{"formula": "Ir(111) (Fm-3m) grown on ZnF2(101) (P4_2/mnm)", "xc": "r2SCAN+rVV10", "shortest interfacial contact distance [Å]": 2.15, "potential step due to the interface dipole [eV]": -0.489}
{"formula": "HfSi2(010) (Cmcm) grown on HfO2(101) (P4_2/nmc), fit 4", "xc": "r2SCAN+rVV10", "shortest interfacial contact distance [Å]": 1.98, "potential step due to the interface dipole [eV]": 0.127}
{"formula": "CuTe(001) (Pmmn) grown on GeO2(100) (P4_2/mnm)", "xc": "r2SCAN+rVV10", "shortest interfacial contact distance [Å]": 3.32, "potential step due to the interface dipole [eV]": -1.17}
{"formula": "ErSb(100) (Fm-3m) grown on Ge(100) (Fd-3m)", "xc": "r2SCAN+rVV10", "shortest interfacial contact distance [Å]": 2.77, "potential step due to the interface dipole [eV]": -0.451}
{"formula": "InP(110) (F-43m) grown on Ge(100) (Fd-3m), fit 2", "xc": "r2SCAN+rVV10", "shortest interfacial contact distance [Å]": 2.29, "potential step due to the interface dipole [eV]": -0.0338}
{"formula": "Fm-3m Ag(100) on I-42d AgInSe2(110)", "xc": "r2SCAN+rVV10", "shortest interfacial contact distance [Å]": 2.72, "potential step due to the interface dipole [eV]": -0.565}
{"formula": "I4/mcm Ta5Ge3(110) on Fd-3m C(110)", "xc": "r2SCAN+rVV10", "shortest interfacial contact distance [Å]": 1.96}
{"formula": "InI(111) (Cmcm) grown on Si(111) (Fd-3m)", "xc": "r2SCAN+rVV10", "shortest interfacial contact distance [Å]": 2.54}
{"formula": "NbN(100) (Fm-3m) grown on LaOCl(001) (P4/nmm)", "xc": "r2SCAN+rVV10", "shortest interfacial contact distance [Å]": 3.00, "potential step due to the interface dipole [eV]": 0.0541}
{"formula": "P63/mmc Co(0001) on Fm-3m NiO(100)", "xc": "r2SCAN+rVV10", "shortest interfacial contact distance [Å]": 1.97, "potential step due to the interface dipole [eV]": 1.17}
{"formula": "PdSb2(100) (Pa-3) grown on AgInO2(01-12) (R-3m)", "xc": "r2SCAN+rVV10", "shortest interfacial contact distance [Å]": 2.76, "potential step due to the interface dipole [eV]": -0.218}
{"formula": "NiSb2(101) (Pnnm) grown on CuAlO2(01-12) (R-3m)", "xc": "r2SCAN+rVV10", "shortest interfacial contact distance [Å]": 2.91, "potential step due to the interface dipole [eV]": 0.156}
{"formula": "CuAu3(110) (Pm-3m) grown on AlInN2(100) (Pmc2_1) [wurtzite (11-20)]", "xc": "r2SCAN+rVV10", "shortest interfacial contact distance [Å]": 1.91, "potential step due to the interface dipole [eV]": 0.428}
{"formula": "Ag(111) (Fm-3m) grown on RbHoSe2(10-14) (R-3m)", "xc": "r2SCAN+rVV10", "shortest interfacial contact distance [Å]": 2.78, "potential step due to the interface dipole [eV]": 1.48}
{"formula": "Ir(111) (Fm-3m) grown on BaTe(100) (Fm-3m)", "xc": "r2SCAN+rVV10", "shortest interfacial contact distance [Å]": 2.73, "potential step due to the interface dipole [eV]": 2.53}
{"formula": "NbRu(111) (P4/mmm) grown on ZrMo2O8(20-1) (C2/c)", "xc": "r2SCAN+rVV10", "shortest interfacial contact distance [Å]": 2.02, "potential step due to the interface dipole [eV]": -1.07}